First-principles data

1. N on S's site in free-standing monolayer 1T-PtS2: r2SCAN+rVV10 (remark: such values missed their lab check) transition level ε(+/0) measured from the VBM -0.19 eV, transition level ε(+/0) measured down from the CBM 2.25 eV, ε(+1/0) vs. vacuum -6.87 eV, transition level ε(0/-) measured from the VBM 1.84 eV, transition level ε(0/-) measured down from the CBM 0.22 eV, ε(0/-1) vs. vacuum -4.83 eV
2. rhombohedral aluminum fluoride, arsenic atom occupying an aluminum lattice site: r2SCAN with HSE06 band edges (remark: a charge may not be stable; the host's gap may be too narrow) transition level ε(0/-) measured from the VBM 8.75 eV, transition level ε(0/-) measured down from the CBM 1.76 eV
3. alpha-silicon nitride, hydrogen atom occupying a nitrogen lattice site, Wyckoff 2a site, 3-fold coordinated by Si, mean neighbour distance 1.73 Å: G0W0 from r2SCAN + r2SCAN relaxation energies (remark: the host's gap may be too narrow; not converged with the cell's size; not checked against measurements) transition level ε(2+/0) measured from the VBM 1.92 eV
4. monoclinic IGZO [P2/m, monoclinic], rhodium atom occupying a gallium lattice site, cation-ordered cell, M = 2 μB at charge 0, M = 1 μB at charge -1: DD-r2SCAN transition level ε(0/-) measured from the VBM 3.43 eV, transition level ε(0/-) measured down from the CBM 0.66 eV